Computed values

compound & symmetry & system & method & result & experiment \\
\hline
GeVZr & P4/nmm & - & r2SCAN & density 7.057 g/cm³; mean distance to the nearest neighbour 2.645 Å; lattice constant a 3.714 Å; lattice constant c 7.329 Å; mean distance from the Ge site to its 9 nearest neighbours 2.696 Å & - \\
GaNiRu$_{2}$ & P4/mmm & - & PBEsol & density 10.86 g/cm³; mean distance to the nearest neighbour 2.541 Å; lattice constant a 4.132 Å; lattice constant c 2.960 Å; mean distance from the Ru site to its 8 nearest neighbours 2.541 Å & - \\
La$_{2}$NiZn & R3m & - & r2SCAN & density 6.475 g/cm³; mean distance to the nearest neighbour 2.772 Å; lattice constant a 4.371 Å; lattice constant c 18.69 Å; mean distance from the Zn site to its 3 nearest neighbours 2.525 Å & - \\
As$_{2}$BK$_{3}$ & C2/c & - & r2SCAN & density 2.477 g/cm³; mean distance to the nearest neighbour 2.517 Å; lattice constant a 9.587 Å; lattice constant b 9.071 Å; lattice constant c 9.219 Å; β of the conventional cell 111.6 ° & density = 2.468 g/cm³ (monoclinic, calculated from X-ray cell) \\
AlAs$_{3}$Ga$_{4}$N$_{2}$ & R3m & - & r2SCAN & density 5.234 g/cm³; mean distance to the nearest neighbour 2.154 Å; lattice constant a 3.666 Å; lattice constant c 45.69 Å; mean distance from the N site to its 4 nearest neighbours 2.118 Å & - \\
AuIn & I4$_{1}$/amd & - & r2SCAN & density 12.74 g/cm³; mean distance to the nearest neighbour 3.023 Å; lattice constant a 4.275 Å; lattice constant c 8.894 Å; mean distance from the In site to its 12 nearest neighbours 3.064 Å & - \\
NaAgCaSnS4 & I-4 & - & r2SCAN & density 3.208 g/cm³; mean distance to the nearest neighbour 2.507 Å; lattice constant a 6.106 Å; lattice constant c 11.61 Å; mean distance from the Ca site to its 4 nearest neighbours 2.747 Å & - \\
Hg$_{4}$S$_{3}$Se$_{2}$Zn & R3m & - & r2SCAN & density 7.163 g/cm³; mean distance to the nearest neighbour 2.512 Å; lattice constant a 4.181 Å; lattice constant c 51.54 Å; mean distance from the Hg site to its 4 nearest neighbours 2.592 Å & - \\
Bi$_{4}$GaIn$_{3}$ & P-43m & - & r2SCAN & density 7.035 g/cm³; mean distance to the nearest neighbour 2.834 Å; lattice constant a 6.657 Å; mean distance from the Bi site to its 4 nearest neighbours 2.884 Å & - \\
L12 GeMn$_{3}$ & Pm-3m & +1% biaxial strain in the (001) plane & r2SCAN & density 7.202 g/cm³; mean distance to the nearest neighbour 2.677 Å; shortest distance from Ge to its first shell of neighbours 2.677 Å; longest distance from Ge to its first shell of neighbours 2.702 Å; strain normal to the (001) plane -0.850 % & - \\
Al$_{2}$CuLi$_{4}$Zn & Cmmm & - & PBEsol & density 3.016 g/cm³; mean distance to the nearest neighbour 2.595 Å; lattice constant a 5.220 Å; lattice constant b 8.522 Å; lattice constant c 5.214 Å; mean distance from the Li site to its 12 nearest neighbours 2.748 Å & - \\
ClS$_{3}$Tl & R3m & - & r2SCAN & density 3.702 g/cm³; mean distance to the nearest neighbour 2.381 Å; lattice constant a 7.422 Å; lattice constant c 9.479 Å; mean distance from the S site to its first shell of neighbours 2.090 Å & - \\
GeHNa & P2$_{1}$/m & - & r2SCAN & density 3.048 g/cm³; mean distance to the nearest neighbour 1.859 Å; lattice constant a 4.728 Å; lattice constant b 4.012 Å; lattice constant c 6.030 Å; β of the conventional cell 113.0 ° & - \\
SeSn$_{3}$Te$_{7}$Zr & Pm & - & rVV10 & density 6.023 g/cm³; mean distance to the nearest neighbour 2.936 Å; lattice constant a 5.983 Å; lattice constant b 8.706 Å; lattice constant c 7.538 Å; β of the conventional cell 94.66 ° & - \\
Pb4As2ClBr & P2/m & - & r2SCAN & density 7.518 g/cm³; mean distance to the nearest neighbour 3.039 Å; lattice constant a 7.540 Å; lattice constant b 4.353 Å; lattice constant c 7.779 Å; β of the conventional cell 108.8 ° & - \\
Bi$_{3}$Ga$_{2}$In$_{3}$P$_{2}$ & C2 & - & r2SCAN & density 6.435 g/cm³; mean distance to the nearest neighbour 2.544 Å; lattice constant a 13.89 Å; lattice constant b 6.260 Å; lattice constant c 9.771 Å; β of the conventional cell 134.6 ° & - \\
Ag$_{2}$NbZr$_{3}$ & P4/mmm & - & PBEsol & density 8.230 g/cm³; mean distance to the nearest neighbour 2.928 Å; lattice constant a 3.327 Å; lattice constant c 10.62 Å; mean distance from the Ag site to its 14 nearest neighbours 3.158 Å & - \\
BPd & Cmcm & - & r2SCAN & density 9.345 g/cm³; mean distance to the nearest neighbour 2.012 Å; lattice constant a 3.466 Å; lattice constant b 7.684 Å; lattice constant c 3.129 Å; mean distance from the Pd site to its 7 nearest neighbours 2.402 Å & - \\
magnesium aluminate & R3m & - & r2SCAN & density 3.597 g/cm³; mean distance to the nearest neighbour 1.862 Å; lattice constant a 5.689 Å; lattice constant c 14.06 Å; shortest distance from Al to another atom 1.816 Å & MgAl2O4 (spinel, Fd-3m): density = 3.57 g/cm³ (polycrystal, Raytran spinel) \\
As$_{3}$Sb$_{3}$Sn$_{2}$ & Fmm2 & - & r2SCAN & density 6.396 g/cm³; mean distance to the nearest neighbour 2.740 Å; lattice constant a 8.204 Å; lattice constant b 11.66 Å; lattice constant c 8.985 Å; mean distance from Sb to its 6 nearest neighbours 3.030 Å & - \\
VZrCN & I41md & - & r2SCAN & density 6.458 g/cm³; mean distance to the nearest neighbour 2.123 Å; lattice constant a 4.434 Å; lattice constant c 8.799 Å; mean distance from the Zr site to its 6 nearest neighbours 2.232 Å & - \\
YPt2NiB & P4/mmm & - & r2SCAN & density 12.17 g/cm³; mean distance to the nearest neighbour 2.257 Å; lattice constant a 4.314 Å; lattice constant c 4.022 Å; mean distance from the Pt site to its 2 nearest neighbours 2.157 Å & - \\
Au$_{3}$InPd$_{2}$ & P-6m2 & - & PBEsol & density 15.13 g/cm³; mean distance to the nearest neighbour 2.782 Å; lattice constant a 2.951 Å; lattice constant c 13.37 Å; mean distance from the Pd site to its 12 nearest neighbours 2.862 Å & - \\
BiGaSb2S6 & R3m & - & r2SCAN+D3(BJ) & density 5.107 g/cm³; mean distance to the nearest neighbour 2.638 Å; lattice constant a 3.825 Å; lattice constant c 55.02 Å; mean distance from the Ga site to its 6 nearest neighbours 2.579 Å & - \\